Simulation summary

When an O atom (of a hydroxyl; neighbours Zn at 2.05 Å (which has 4 O), In at 2.15 Å (4 O), Zn at 2.24 Å (5 O); H at 0.974 Å; 0.97 Å from the defect) at interstitial H (charge -1; as a hydroxyl; nearest metals Zn at 2.4 Å, Zn at 2.5 Å, In at 2.5 Å, Zn at 2.5 Å and In at 2.9 Å) in amorphous In-Ga-Zn oxide (In:Ga:Zn = 5:1:6) is calculated with HSE06 ΔSCF on r²SCAN geometries (remark: a learned potential made the glass; metals trap two of the electrons, and in HSE06 such forms are almost never as stable as charge +1; includes a lasting rearrangement of the glass; without the cell's charged background, about 0.2 eV higher per unit of positive charge), the core-level O 1s binding-energy shift (relative to its element's mean in the defect-free film) is 2.04 eV.
We ran r²SCAN ΔSCF on HSE06 geometries on an O atom (bonded to 2 Hf at 1.90 to 1.98 Å with an angle of 146°; 2.2 Å into the amorphous HfO2 from the interface) in a stack of HfO2/Ga-terminated GaAs(001) (remark: atoms' shifts narrowly missed their lab check; one small model of the interface) and found that its core-level O 1s binding-energy shift (relative to the mean line inside the amorphous HfO2) is -0.37 eV.
We ran PBEsol ΔSCF on r²SCAN geometries on aluminum at the yttrium position (AlY) in C-type Y2O3 (charge 0, on the Y site with 6 O at 2.25 to 2.33 Å, atom: O with 1 Al at 1.85 Å and 3 Y at 2.36 to 2.40 Å, 1.8 Å from the defect) (remark: such values missed their lab check) and found that its core-level O 1s binding-energy shift (relative to the perfect crystal) is 0.31 eV.
We ran HSE06 ΔSCF on r²SCAN geometries on an O atom (neighbours Ga at 1.81 Å (which has 4 O), Ga at 1.84 Å (4 O), Ga at 2.01 Å (5 O); 2.26 Å from the defect) at an O vacancy holding one H (charge +1; as H on metal; the missing O was bonded to 3 Ga; nearest metals Ga at 1.8 Å, Ga at 2.0 Å, Ga at 2.1 Å, Ga at 2.8 Å and Ga at 3.4 Å) in amorphous indium gallium zinc oxide with an atomic ratio of In:Ga:Zn = 1:4:1 (remark: not checked against measurements; a learned potential made the glass; without the cell's charged background, about 0.2 eV higher per unit of positive charge) and found that its core-level O 1s binding-energy shift (relative to its element's mean in the defect-free film) is 0.54 eV.
We ran r²SCAN ΔSCF on an O atom (neighbours Ga at 1.86 Å (which has 4 O), Ga at 1.88 Å (4 O), Zn at 1.95 Å (4 O); 2.39 Å from the defect) at an O vacancy (charge 0; the missing O was bonded to 2 In, 1 Ga and 1 Zn; nearest metals In at 1.8 Å, In at 1.9 Å, Ga at 2.2 Å, Zn at 2.5 Å and Ga at 3.6 Å) in amorphous In-Ga-Zn oxide (In:Ga:Zn = 1:3:2) (remark: not checked against measurements; a learned potential made the glass) and found that its core-level O 1s binding-energy shift (relative to its element's mean in the defect-free film) is 0.35 eV.
When an O atom (in OH; bonded to H, and to 2 Mo of the surface) of reacted MeSO3H (split into CH3OS (on Mo), O (on Mo) and OH (on Mo)) on bare Mo(110) slab (adsorbed at an areal density of 0.89/nm²) is calculated with PBEsol ΔSCF on r²SCAN+rVV10 geometries (remark: not checked against measurements; other products may be lower), the core-level O 1s binding-energy shift (relative to O bonded to H and S in gaseous MeSO3H, after adding the adsorbate-free surface's work function) is -4.07 eV.
When an O atom (neighbours Zn at 1.87 Å (which has 3 O), Zn at 1.98 Å (4 O), Zn at 2.08 Å (4 O), In at 2.20 Å (3 O); 2.55 Å from the defect) at an O vacancy (charge 0; the missing O was bonded to 3 In and 1 Zn; nearest metals In at 1.5 Å, In at 2.0 Å, Zn at 2.8 Å, In at 2.8 Å and In at 3.3 Å) in low-density a-InGaZnO4 (ρ = 5.24 g/cm³) is calculated with r²SCAN ΔSCF (remark: not checked against measurements; a learned potential made the glass), the core-level O 1s binding-energy shift (relative to its element's mean in the defect-free film) is 0.05 eV.
When an oxygen–carbon defect pair (ON–CSi) in beta-Si3N4 (charge +1, on the N site with 3 Si at 1.73 Å, atom: O with 2 Si at 1.64 to 1.65 Å, part of the defect) is calculated with PBEsol ΔSCF on r²SCAN geometries (remark: such values missed their lab check), the core-level O 1s binding-energy shift (relative to O on N's site at charge +1) is -1.91 eV.
When an O atom (neighbours In at 2.06 Å (which has 5 O), In at 2.09 Å (6 O), In at 2.10 Å (5 O)) in amorphous indium gallium zinc oxide with an atomic ratio of In:Ga:Zn = 10:1:1 (melt-quench model no. 1, without defects) is calculated with LAK ΔSCF on r²SCAN geometries (remark: not checked against measurements; a learned potential made the glass), the core-level O 1s binding-energy shift (relative to its element's mean in the defect-free film) is 0.02 eV.
When an O atom (neighbours Ga at 1.85 Å (which has 4 O), Zn at 1.94 Å (4 O), In at 2.06 Å (5 O)) in amorphous In-Ga-Zn oxide (In:Ga:Zn = 3:1:2) (defect-free, quenched sample 3) is calculated with r²SCAN ΔSCF (remark: not checked against measurements; a learned potential made the glass), the core-level O 1s binding-energy shift (relative to its element's mean in the defect-free film) is 0.43 eV.
We ran LAK ΔSCF on r²SCAN geometries on an O atom (neighbours Zn at 1.97 Å (which has 4 O), Zn at 2.00 Å (4 O), Zn at 2.05 Å (4 O), Zn at 2.16 Å (4 O); 1.97 Å from the defect) at an O vacancy (charge +2; the missing O was bonded to 2 In and 2 Zn; nearest metals Zn at 1.8 Å, Zn at 2.4 Å, In at 2.6 Å, Zn at 2.6 Å and In at 2.7 Å) in amorphous InZnO_x (In/Zn = 1/3) (remark: not checked against measurements; a learned potential made the glass; without the cell's charged background, about 0.2 eV higher per unit of positive charge) and found that its core-level O 1s binding-energy shift (relative to its element's mean in the defect-free film) is 0.63 eV.
We ran r²SCAN ΔSCF on an oxygen–silicon defect pair (O_i–Si_Al) in alpha-Al2O3 (space group R-3c, no. 167) (charge -1, atom: O with 4 Al at 1.86 to 1.97 Å and 3 O at 2.16 to 2.28 Å, part of the defect) (remark: such values missed their lab check) and found that its core-level O 1s binding-energy shift (relative to the perfect crystal) is -1.73 eV, its initial-state part of the O 1s shift (relative to the perfect crystal) is -1.73 eV and its final-state (screening) part of the O 1s shift (relative to the perfect crystal) is 0.00 eV.